Computed values

GaAl$_3$AsSb$_3$ (space group Cm, No. 8), +2% (100) biaxial strain, out-of-plane dimension fixed
functional: PBEsol
remark: doubtful: the gap is so narrow that the bands may be inverted
CBM effective mass: 0.04 mₑ

wurtzite-derived MgGeN$_2$
functional: PW91
CBM effective mass: 0.25 mₑ

Mg$_2$GeZnO$_4$ (space group P4mm, No. 99)
functional: PBE
CBM effective mass: 0.42 mₑ

Zn$_4$InGaO$_7$ (space group P6$_3$/mmc, No. 194), biaxially strained by -1.2% in the (0001) plane
functional: PBE
CBM effective mass: 0.17 mₑ

Cs$_2$BaPbCl$_6$ (space group P4/mmm, No. 123), at p = 4 GPa
functional: PBE
CBM effective mass: 0.33 mₑ

rock-salt MgSe (space group Fm-3m)
functional: PBE
CBM effective mass: 0.28 mₑ

Ge$_2$HfSiN$_4$O$_2$ (space group P1, No. 1)
functional: PBEsol
CBM effective mass: 0.44 mₑ

Ca$_2$LuTaO$_6$ (space group P4/mmm, No. 123)
functional: rev-vdW-DF2
remark: doubtful
CBM effective mass: 0.46 mₑ

BiOBr (space group Pnma, No. 62), +2.25% (001) biaxial strain, out-of-plane dimension fixed
functional: PBEsol
CBM effective mass: 0.60 mₑ

Ge$_2$OF$_2$ (space group C2/m, No. 12)
functional: rev-vdW-DF2
remark: doubtful
CBM effective mass: 1.40 mₑ

cubic CsPbBr$_3$ (space group Pm-3m, No. 221), uniaxially strained by +3% along [110], zero transverse strain
functional: PBEsol
remark: doubtful: the result may have an error that comes from the set-up or the analysis
CBM effective mass: 0.22 mₑ

scheelite-type AgTcO$_4$ (space group I4$_1$/a, No. 88), under uniaxial strain of +3% in the [001] direction
functional: PBE
CBM effective mass: 1.08 mₑ